Simulation summary

compound  symmetry  case  experimental value  functional  remark  result
rocksalt HfC  Fm-3m, no. 225  -  -  PBEsol  -  λep 0.177; average distance an electron travels between collisions at room temperature 24.21 nm
omega-phase Ti  -  +0.75% [11-20]/[0001] shear strain  unstrained Ti (P63/mmc): electron–phonon coupling constant 0.38 (empirical, from tunnelling, Tc and specific heat)  PBEsol  -  λep 0.472; average distance an electron travels between collisions at room temperature 3.203 nm
hcp Zr  -  -  electron–phonon coupling constant 0.41 (empirical value)  PBEsol  doubtful: the k-mesh, or the interpolation on it, may be too coarse  λep 0.733
Ca3SnN  Pm-3m, no. 221  -  -  r2SCAN  doubtful  λep 0.391
Cu  Fm-3m  at 1.5 GPa  Cu (Fm-3m) at ambient pressure: electron–phonon coupling constant 0.08 (femtosecond pump-probe reflectivity)  PBEsol  -  λep 0.116; average distance an electron travels between collisions at room temperature 41.12 nm
CaF2-type PtGa2  -  -  -  r2SCAN  -  λep 0.684; average distance an electron travels between collisions at room temperature 8.045 nm
NbRh3  Pm-3m, no. 221  keeping the HfRh3 lattice  -  PBEsol  -  λep 0.267; average distance an electron travels between collisions at room temperature 11.43 nm
K  Im-3m  -2.4% biaxial strain in the (110) plane  unstrained K (Im-3m): electron–phonon coupling constant 0.11 (point-contact (transport-like) lambda, free-electron model, point-contact spectroscopy)  PBEsol  -  λep 0.115; average distance an electron travels between collisions at room temperature 41.99 nm